According to r2SCAN+rVV10, the reaction O-H* + Ru(PhEt)(Et-chd) → O-Ru(PhEt)(Et-chd·H)* (Ru(PhEt)(Et-chd) = (1-ethyl-1,4-cyclohexadiene)(ethylbenzene)ruthenium) on a-Si2N2O with NH2, OH and NH surface densities of 1.7, 3.4 and 3.4 nm⁻² (1.18 nm² surface unit cell) (remark: its edge-sharing tetrahedra may be unusually reactive; one patch of a glass that a learned potential made; the slab has a lower form) has a d(H–C) of the new bond in the product of 1.09 Å and a d(Ru–O) of the new bond in the product of 2.11 Å.
According to r2SCAN+rVV10, the reaction N-H* + Ru(tmm)(CO)3 → N-Ru(CO)3(tmm·H)* (Ru(tmm)(CO)3 = tricarbonyl(trimethylenemethane)ruthenium) on Si(100)-(2×1):NH2,H (one pair per dimer, NH2 confined to one side of the dimer row) (1.18 nm² surface unit cell) has a d(H–C) of the new bond in the product of 1.09 Å and a d(Ru–N) of the new bond in the product of 2.12 Å.
At the r2SCAN+rVV10 level, the reaction Ru(PhEt)* + H2 → RuH(PhEt·H)* on amorphous Si3N4 with 4.3 NH2 and 4.3 NH per nm², carrying the product of Ru(PhEt)(Et-chd) → Ru(PhEt)* + Et-chd (1.16 nm² cell) (remark: its edge-sharing tetrahedra may be unusually reactive; one patch of a glass that a learned potential made; the path runs on past a lower product; the precursor's own reaction is doubtful; the reference surface relaxed to a lower form; the slab has a lower form; the surface rearranged as it relaxed) shows a d(H–C) of the new bond in the product of 1.09 Å and a d(Ru–H) of the new bond in the product of 1.68 Å.
According to r2SCAN+rVV10, the reaction Ge-H* + Ru(tmm)(CO)3 → Ge-Ru(CO)3(tmm·H)* (Ru(tmm)(CO)3 = tricarbonyl(trimethylenemethane)ruthenium) on 2×1-reconstructed Ge(100) with both atoms of each dimer terminated by one H apiece (1.28 nm² surface unit cell) has a d(H–C) of the new bond in the product of 1.09 Å and a d(Ru–Ge) of the new bond in the product of 2.68 Å.
At the r2SCAN+rVV10 level, the reaction O-H* + Mo(PhEt)2 → O-Mo(PhEt)(PhEt·H)* (Mo(PhEt)2 = bis(ethylbenzene)molybdenum) on amorphous MoO3, OH coverage 4.1 nm⁻² (native MoOx model) (1.46 nm² surface unit cell) (remark: one patch of a glass that a learned potential made; other bonds change too) shows a d(H–C) of the new bond in the product of 1.10 Å and a d(Mo–O) of the new bond in the product of 2.02 Å.